Simulation summary

We ran PBE0-D3(BJ)//ωB97X-D3(BJ) on the vapor-phase addition of NH3 to MoO2(C5H7O2)2 to form Mo(NH2O)(C5H7O2)2(OH) (acac: acetylacetonate) (remark: not checked against measurements) and found that its heat of reaction ΔH at 298 K is 156.0 kJ/mol.
When substitutional Al on an Hf site near the amorphous HfO2/amorphous Al2O3 interface (at a depth of 1.1 Å in amorphous HfO2 from interface 2, 6-fold coordinated by O) is calculated with HISS (remark: one site in one model; a metastable level in HSE06; includes a wider rearrangement of the stack; involves a charge at which the stack's own anions bond to each other; not converged with the cell's size; the same calculation in HSE06 missed its lab check), the Fermi level above the amorphous HfO2 VBM at which charge states +1 and 0 have equal formation energy is 1.71 eV.
We ran r²SCAN on HSE06 geometries on B on Al's site next to Zr on Al's site in wurtzite AlN (space group P63mc) (charge -1, spin 1, about Cs symmetry, nucleus: Al with 4 N at 1.87 to 1.90 Å, 5.39 Å from the atom with the most spin, mean of 2 alike) (remark: sensitive to the k-mesh; the isotropic part lacks core polarization) and found that its ²⁷Al isotropic hyperfine coupling constant is 10.5 MHz and its ²⁷Al anisotropic hyperfine constant b (A∥ = a + 2b) is 0.69 MHz.
We ran r²SCAN+rVV10 on rescaled r²SCAN geometries on one Cl atom captured by the Ir monovacancy in iridium silicide IrSi (space group Pnma, No. 62) (Cl coordinated by 4 Si and 1 Ir, vacancy formation energy included, Cl referenced to Cl2 gas and removed Ir to elemental Ir) (remark: not checked against measurements) and found that its solution energy without ZPE correction is 3.18 eV and its impurity solution energy after r2SCAN zero-point correction is 3.21 eV.